Computed values

Task: estimate the r2SCAN+rVV10 result for a neutral Se vacancy in Y6Te3Se2 [C2/m] (33-atom cell).
Answer: density of states within about 0.4 eV of the Fermi level 0.618 states/eV per atom

Q: What does GGA-PBEsol give for a substitutional iron impurity at the chromium site in Fr₂CrSe₂ [Ibam] (site fraction 1/6)?
A: The density of states within about 0.4 eV of the Fermi level is 0.558 states/eV per atom, the spin polarisation near the Fermi level is 59.64 %, the net spin moment of the cell is 23.31 μB and the largest spin moment on one atom is 3.443 μB.

Task: estimate the GGA-PBEsol result for a substitutional tantalum impurity at the niobium site in NbPt₅Pd₂ [I4/mmm] (site fraction 1/5).
Answer: density of states within about 0.4 eV of the Fermi level 0.855 states/eV per atom

Q: What does r²SCAN give for MnCoNi₂Al₄ [P4/mmm] (remark: doubtful: a missing or small moment may come from starting with too little spin, or none)?
A: The density of states within about 0.4 eV of the Fermi level is 0.660 states/eV per atom and the energy of mixing from MnNiAl2 and CoNiAl2 in the P4/mmm structure is 82.87 meV/atom.

Task: estimate the MS-B86bl result for Ti₅Si₃O [P6₃/mcm].
Answer: density of states within about 0.4 eV of the Fermi level 0.509 states/eV per atom

Task: estimate the r2SCAN+rVV10 result for neutral copper on the nickel site in NiAg₂Cu₄ [I4mm] (35-atom host supercell).
Answer: density of states within about 0.4 eV of the Fermi level 0.372 states/eV per atom

Task: estimate the GGA-PBEsol result for a substitutional magnesium impurity at the silver site in PtAg₃ [Pm-3m] (site fraction 1/24).
Answer: density of states within about 0.4 eV of the Fermi level 0.308 states/eV per atom

Task: estimate the optB88-vdW result for Bi substituting for Nb in NbRh [P4/mmm] (1 in 16).
Answer: density of states within about 0.4 eV of the Fermi level 0.815 states/eV per atom

Q: What does GGA-PBEsol give for Pd₁₅CuIn₄ [P4/mmm]?
A: The density of states within about 0.4 eV of the Fermi level is 0.800 states/eV per atom.

Task: estimate the optB86b-vdW result for a neutral aluminum vacancy defect (site 4 of 4) in TiAl₇ [C2/m] (32-atom host supercell).
Answer: density of states within about 0.4 eV of the Fermi level 0.526 states/eV per atom

Task: estimate the r2SCAN+SOC result for a neutral molybdenum vacancy defect (site 1 of 3) in ordered Ta₂W₀.₅Mo₂.₅ [P4/mmm] (40-atom host supercell).
Answer: density of states within about 0.4 eV of the Fermi level 0.638 states/eV per atom

Q: What does r2SCAN+SOC give for neutral gold on the gallium site (4-fold site) in Ca₂MgAu₄Ga₃ [P-4m2] (30-atom host supercell)?
A: The density of states within about 0.4 eV of the Fermi level is 0.410 states/eV per atom.

Q: What does vdW-DF3-opt1 give for V₂W₆CN₇ [P3m1]?
A: The density of states within about 0.4 eV of the Fermi level is 0.444 states/eV per atom.

Q: What does mBEEF give for HfTa2Si2 [P4/mbm]?
A: The density of states within about 0.4 eV of the Fermi level is 0.271 states/eV per atom.

Q: What does r2SCAN+SOC give for cubic Laves phase YbPt₂?
A: The density of states within about 0.4 eV of the Fermi level is 3.530 states/eV per atom.

Q: What does rVV10 give for I substituting for Te in Hf3Te2 [I4/mmm] (1 in 10)?
A: The density of states within about 0.4 eV of the Fermi level is 0.633 states/eV per atom.

Task: estimate the optB86b-vdW result for a substitutional magnesium impurity at the indium site in Ni₃InSn₂ [P6/mmm] (site fraction 1/6).
Answer: density of states within about 0.4 eV of the Fermi level 0.434 states/eV per atom

Task: estimate the r2SCAN+D3(BJ)-ATM result for a substitutional sulfur impurity at the nitrogen site in Ca₃ZnN [Pm-3m] (site fraction 1/8).
Answer: density of states within about 0.4 eV of the Fermi level 0.596 states/eV per atom

Task: estimate the r²SCAN result for a neutral oxygen interstitial in NbPd₁₄Al [P4/mmm] (32-atom host supercell).
Answer: density of states within about 0.4 eV of the Fermi level 0.892 states/eV per atom

Task: estimate the HSE result for neutral nickel on the iridium site in YScIrNi [F-43m] (32-atom host supercell).
Answer: density of states within about 0.4 eV of the Fermi level 0.464 states/eV per atom

Q: What does HSE give for a neutral germanium vacancy defect (site 1 of 4) in La₂FeGe₄ [Amm2] (35-atom host supercell)?
A: The density of states within about 0.4 eV of the Fermi level is 0.305 states/eV per atom, the spin polarisation near the Fermi level is -6.52 %, the net spin moment of the cell is 13.86 μB and the largest spin moment on one atom is 2.741 μB.

Q: What does r²SCAN give for a substitutional iron impurity at the cobalt site in L21 NbCo₂Al (site fraction 1/16) (remark: doubtful)?
A: The density of states within about 0.4 eV of the Fermi level is 0.226 states/eV per atom, the spin polarisation near the Fermi level is 86.75 %, the net spin moment of the cell is 15 μB and the largest spin moment on one atom is 1.308 μB.

Q: What does r²SCAN give for a neutral nitrogen interstitial in Sc₈PTe₃S₃ [R-3m] (30-atom host supercell)?
A: The density of states within about 0.4 eV of the Fermi level is 0.522 states/eV per atom.

Q: What does r²SCAN give for WRh8 [I4/mmm]?
A: The density of states within about 0.4 eV of the Fermi level is 0.957 states/eV per atom.

Task: estimate the GGA-PBEsol result for Pb substituting for Hg in TaHg3 [Pm-3m] (8.33% Pb).
Answer: density of states within about 0.4 eV of the Fermi level 0.360 states/eV per atom

Q: What does HSE give for Ti₈Co₃Ni [C2/m]?
A: The density of states within about 0.4 eV of the Fermi level is 0.592 states/eV per atom, the spin polarisation near the Fermi level is 19.74 % and the largest spin moment on one atom is 1.670 μB.

Task: estimate the LDA result for a neutral Cr vacancy in CrPd5P [P4/mmm] (28-atom cell).
Answer: density of states within about 0.4 eV of the Fermi level 0.663 states/eV per atom, spin polarisation near the Fermi level 59.44 %, net spin moment of the cell 9.075 μB and largest spin moment on one atom 3.118 μB

Task: estimate the SOGGA11 result for a neutral carbon vacancy defect in Ge₅Si₂C [Cm] (32-atom host supercell).
Answer: density of states within about 0.4 eV of the Fermi level 0.177 states/eV per atom

Q: What does LDA give for YbSi3 [I4/mmm]?
A: The density of states within about 0.4 eV of the Fermi level is 0.337 states/eV per atom.

Q: What does GGA-PBEsol give for a substitutional scandium impurity at the zirconium site (6-fold site) in hexagonal ZrO (x_Sc = 16.7%)?
A: The density of states within about 0.4 eV of the Fermi level is 0.282 states/eV per atom.

Q: What does LDA give for HfTaSe [P4/nmm]?
A: The density of states within about 0.4 eV of the Fermi level is 0.608 states/eV per atom.

Q: What does r2SCAN+rVV10 give for a neutral C vacancy (site 4 of 4) in Hf6NbC7 [R-3m] (42-atom cell)?
A: The density of states within about 0.4 eV of the Fermi level is 0.194 states/eV per atom.